Calculated properties

Formula  Symmetry  Method  Remark  Result
Al3P2As  P-4m2  DFT (PBEsol)  -  directionally averaged hole effective mass (harmonic mean) 0.337 m₀; isotropic shear modulus μ (Hill approximation) 43.60 GPa; isotropic Young's modulus in the Voigt–Reuss–Hill (VRH) scheme 111.1 GPa; C11 149.3 GPa; C12 34.80 GPa
Hg2Mg3S4Se  R3m  r2SCAN meta-GGA  -  directionally averaged hole effective mass (harmonic mean) 0.314 m₀
Rb2BaSn2Te4  C2/m  r2SCAN meta-GGA  doubtful  directionally averaged hole effective mass (harmonic mean) 0.744 m₀
CoSbS4  C2/m  r²SCAN+rVV10  doubtful  directionally averaged hole effective mass (harmonic mean) 0.772 m₀
MgY2O4  Imma  r²SCAN+D3(BJ)-ATM  doubtful  directionally averaged hole effective mass (harmonic mean) 2.058 m₀
BeZnGe2N4  I-4  r2SCAN meta-GGA  -  directionally averaged hole effective mass (harmonic mean) 0.525 m₀
Rb2CsTeH  P4/mmm  DFT-LDA  -  directionally averaged hole effective mass (harmonic mean) 0.478 m₀
K2ThI6  P-31m  HSE06+D3(BJ)  -  directionally averaged hole effective mass (harmonic mean) 0.819 m₀; isotropic shear modulus μ (Hill approximation) 3.68 GPa; isotropic Young's modulus in the Voigt–Reuss–Hill (VRH) scheme 9.83 GPa; C11 16.68 GPa; C12 7.73 GPa; C13 5.74 GPa
Ba2TiPtO6  Fm-3m  DFT (PBEsol)  doubtful  directionally averaged hole effective mass (harmonic mean) 1.941 m₀
Mg4CdZnO6  P-3m1  DFT (PBEsol)  -  directionally averaged hole effective mass (harmonic mean) 1.232 m₀; isotropic shear modulus μ (Hill approximation) 89.02 GPa; isotropic Young's modulus in the Voigt–Reuss–Hill (VRH) scheme 225.4 GPa; C11 289.8 GPa; C12 96.95 GPa
Ti2Pt2InSb  I-42d  DFT-LDA  -  directionally averaged hole effective mass (harmonic mean) 0.846 m₀
BiSb3SSeTe4  Cm  rVV10  -  directionally averaged hole effective mass (harmonic mean) 0.189 m₀; highest Γ-point phonon frequency of the simulation cell 188.4 cm^-1; ΔH_mix relative to Sb4SSeTe4 (Cm) and Bi4SSeTe4 (Cm) 5.692 meV atom⁻¹
CsBiSeTe  R3m  HSE06 hybrid DFT  doubtful  directionally averaged hole effective mass (harmonic mean) 0.602 m₀
FrRbTiCl6  F-43m  HSE06 hybrid DFT  doubtful  directionally averaged hole effective mass (harmonic mean) 2.374 m₀
Cd4MgHgSe5Te  Cm  r2SCAN meta-GGA  -  directionally averaged hole effective mass (harmonic mean) 0.282 m₀
NaCsTe  F-43m  DFT (PBEsol)  -  directionally averaged hole effective mass (harmonic mean) 2.570 m₀; C11 22.79 GPa; C12 9.56 GPa; C44 -4.09 GPa
Ag2CdTiTe4  I-42m  r2SCAN meta-GGA  -  directionally averaged hole effective mass (harmonic mean) 0.700 m₀
NaTlZnS2  C2/m  DFT (PBEsol)  -  directionally averaged hole effective mass (harmonic mean) 0.401 m₀; isotropic shear modulus μ (Hill approximation) 9.79 GPa; isotropic Young's modulus in the Voigt–Reuss–Hill (VRH) scheme 25.97 GPa; Poisson's ratio (Voigt–Reuss–Hill average) 0.326; polycrystalline longitudinal elastic wave velocity vl 2.737 km/s
K2ScInI4Br2  P-1  DFT (PBEsol)  -  directionally averaged hole effective mass (harmonic mean) 0.747 m₀; isotropic shear modulus μ (Hill approximation) 5.53 GPa; isotropic Young's modulus in the Voigt–Reuss–Hill (VRH) scheme 14.73 GPa; Poisson's ratio (Voigt–Reuss–Hill average) 0.332; polycrystalline longitudinal elastic wave velocity vl 2.389 km/s
Li5BrI4  I4/mmm  PBEsol+D3(BJ)  doubtful  directionally averaged hole effective mass (harmonic mean) 0.813 m₀
Li9NTe3  Pm-3m  TASK  -  directionally averaged hole effective mass (harmonic mean) 0.656 m₀
RbLiMgCl4  I4mm  r2SCAN meta-GGA  -  directionally averaged hole effective mass (harmonic mean) 1.236 m₀
GaAlSb2  P2_1/m  MS2  -  directionally averaged hole effective mass (harmonic mean) 0.220 m₀
Cd2MgSeTe2  P3m1  revTPSS  -  directionally averaged hole effective mass (harmonic mean) 0.257 m₀
half-Heusler TiIrAs  -  r2SCAN meta-GGA  -  directionally averaged hole effective mass (harmonic mean) 0.399 m₀
HfRuBr6  P-31m  r²SCAN+D3(BJ)  doubtful  directionally averaged hole effective mass (harmonic mean) 6.972 m₀
Ba2Zn3CdO6  C2  WC  doubtful  directionally averaged hole effective mass (harmonic mean) 0.983 m₀
CsCP  R3m  LAK  -  directionally averaged hole effective mass (harmonic mean) 1.759 m₀
CsKAuP  P2_1/m  AK13  doubtful  directionally averaged hole effective mass (harmonic mean) 3.063 m₀
H2AlI5  P1  rVV10  -  directionally averaged hole effective mass (harmonic mean) 0.831 m₀; isotropic shear modulus μ (Hill approximation) 5.98 GPa; isotropic Young's modulus in the Voigt–Reuss–Hill (VRH) scheme 14.89 GPa; Poisson's ratio (Voigt–Reuss–Hill average) 0.244
Rb3TlCl4  I4/mmm  r²SCAN+SOC  -  directionally averaged hole effective mass (harmonic mean) 0.690 m₀
Cd3BeSeTe3  Pmm2  DFT (PBEsol)  -  directionally averaged hole effective mass (harmonic mean) 0.196 m₀; isotropic shear modulus μ (Hill approximation) 18.28 GPa; isotropic Young's modulus in the Voigt–Reuss–Hill (VRH) scheme 48.61 GPa; Poisson's ratio (Voigt–Reuss–Hill average) 0.330; polycrystalline longitudinal elastic wave velocity vl 3.543 km/s